Computed values

According to r²SCAN+U, CrTiO4 (Pna21) has a formation enthalpy of -2.63 eV per atom.